Simulation summary

With PBEsol, we obtain for Hf2ZrTi3H6 (Pm, #6) (remark: doubtful: it includes the strain energy of another functional's geometry) an energy of mixing from ZrTiH2 and HfTiH2 in the Pm structure of 1.786 meV/atom.
With PBEsol, we obtain for a (10-10)-oriented surface of delta2-molybdenum mononitride (slab thickness = 10.0 Å) a density of states within about 0.2 eV of the Fermi level of 0.754 states/eV per atom.
With r2SCAN, we obtain for a (001)-oriented surface of C49 titanium disilicide (Cmcm, #63) (slab thickness = 5.3 Å) a work function of 4.48 eV. In experiments on TiSi2 (Fddd), the work function is 3.95 eV.
Calculations on a (100)-oriented surface of GaAl4P3As2 (Imm2, #44) (slab thickness = 4.0 Å) with PBE yield a surface energy of 0.62 J/m2.
With HSE06@PBE, we obtain for cubic SbNa3 a calculated band gap of 1.11 eV. Experimentally, SbNa3 (hexagonal, P63/mmc) has a band gap of 1.1 eV (n-type photocathode).
Calculations on the (11-20) surface of alpha-MoB2 (P6/mmm) (10.6 Å film) with r2SCAN+rVV10 (remark: doubtful: it includes the strain energy of another functional's geometry) yield a surface energy of 2.51 J/m2.
Calculations on the (100) surface of PbSn4 (I-4m2) (4.7 Å film) with PBEsol (remark: doubtful) yield a density of states within about 0.2 eV of the Fermi level of 0.451 states/eV per atom.
Calculations on Ga3AsSb2 (P3m1, #156) with PBEsol yield a volume of 26.6 Å³/atom.
With LDA, we obtain for an isolated sheet of YScCl2 (P2/m, #10) (1 monolayer) (remark: doubtful: it includes the strain energy of another functional's geometry) a formation energy of -1.65 eV/atom.
Calculations on the (11-20) surface of TiSi3C4 (P3m1) (4.7 Å film) with PBEsol yield a mean distance to the nearest neighbour of 1.841 Å, a distance between the film's outermost nuclei of 3.483 Å and a shortest distance between two atoms of 1.781 Å.
With r2SCAN, we obtain for In substituting for Ti in rutile TiO2 (P42/mnm) (under +1.2% of biaxial strain in the (001) plane, 1 in 8) (remark: doubtful: it includes the strain energy of another functional's geometry) a substitution energy of 6.65 eV.
With LDA, we obtain for Hf9Si9C16P2 (Cm, #8) (close dopant pair) (remark: doubtful: it includes the strain energy of another functional's geometry) an interaction energy of the pair (negative for attraction) of 2.552 eV.
Calculations on Hf2TaNbC4 (P4/mmm) with PET-MAD-S 1.6 (machine-learned potential) (remark: without LO-TO splitting) yield a highest zone-center phonon of 646 cm-1.
Calculations on the (11-20) surface of MgS2 (R-3m) (5.9 Å film) with PBEsol yield an electron affinity of 3.77 eV.
With PBEsol, we obtain for a (110)-oriented surface of Fe4Ni (I4/m, #87) (slab thickness = 13.3 Å) a mean distance to the nearest neighbour of 2.410 Å, a distance between the film's outermost nuclei of 12.25 Å and a shortest distance between two atoms of 2.386 Å.
With WC, we obtain for K2Na2AsCl (Pmn21, #31) a calculated band gap of 0.00 eV.
With r2SCAN+D4, we obtain for a neutral missing Ga atom (V_Ga) (site 2 of 3) in In3Ga3As5Sb (P3m1, #156) (36-atom simulation cell, with respect to the elemental phases) (remark: doubtful: it includes the strain energy of another functional's geometry) a formation energy of 1.44 eV.
With PBEsol, we obtain for a (100)-oriented surface of InGa2N3 (Cmc21, #36) (slab thickness = 9.9 Å) a calculated band gap of 1.24 eV.
With LAK, we obtain for a (110)-oriented surface of GeSe2 (germanium(IV) selenide) (I-42d, #122) (slab thickness = 15.0 Å) an electron affinity of 4.59 eV.
Calculations on Al at the Zn position (Al_Zn) (next to 4 Se) in Mg2Zn2SSe3 (P3m1, #156) (25% Al-doped) with LDA (remark: doubtful) yield a net spin moment of the cell of 0.000 μB and a largest spin moment on one atom of 0.000 μB.
With r2SCAN, we obtain for a (11-20)-oriented surface of Pb5Se4Te (R-3m, #166) (slab thickness = 8.7 Å) an electron affinity of 3.64 eV.
Calculations on Si at the N position (Si_N) (next to 3 Al and 3 Y) in Y2ScAlN4 (R-3m, #166) (1/16 substitution) with BLYP yield a calculated widest gap near the Fermi level of 0.523 eV and a calculated gap between filled and empty levels of 0.000 eV.
With LAK, we obtain for Al2PAs (R3m) (under +1.2% of biaxial strain in the (0001) plane ({111} on the underlying cubic axes)) a calculated widest gap near the Fermi level of 2.179 eV and a calculated gap between filled and empty levels of 2.179 eV.
Calculations on Sn4S3Se3Te2 (Pm, #6) with HSE06 yield a calculated band gap of 0.00 eV.
With PBEsol, we obtain for S at the P position (S_P) in orthorhombic zirconium ruthenium phosphide (1/8 substitution) a density of states within about 0.4 eV of the Fermi level of 0.533 states/eV per atom.
Calculations on HfZrN2 (P2/m, #10) with PET-OMat-S (machine-learned potential) yield a shear modulus (Hill average) of 132.9 GPa, a Young's modulus (Hill average) of 337.4 GPa, a highest zone-centre vibration of the computed cell of 507.9 cm⁻¹, a Poisson's ratio (Hill average) of 0.270, a longitudinal speed of sound in a polycrystal of 6.368 km/s and a transverse speed of sound in a polycrystal of 3.577 km/s.
With PBE, we obtain for Al6CoNi2 (P-31m, #162) (remark: doubtful: it includes the strain energy of another functional's geometry) a formation energy of -0.25 eV/atom.
Calculations on KCu4As2 (R-3m, #166) with PBE yield a lattice constant a of 4.141 Å and a lattice constant c of 26.14 Å. Experiment gives it a = 4.12, c = 25.956 Å (CaCu4P2 type).
With HSE06@PBE, we obtain for 4H-tin(IV) sulfide a calculated smallest direct gap of 2.207 eV. Experiment gives SnS2 (CdI2 type, P-3m1) a smallest direct gap of 2.88 eV (single crystal, forbidden direct transitions, optical absorption).
With PBE, we obtain for tetragonal BaNi2As2 (I4/mmm, #139) a volume of 20.5 Å³/atom.
Calculations on a substitutional Cd impurity (Cd_In) in hcp indium metal (6.25% Cd-doped) with r2SCAN yield a density of states within about 0.4 eV of the Fermi level of 0.415 states/eV per atom.
Calculations on a (11-20)-oriented surface of LiCaAlF6 (lithium calcium hexafluoroaluminate) (P312, #149) (slab thickness = 7.5 Å) with PBEsol yield an electron affinity of 2.22 eV.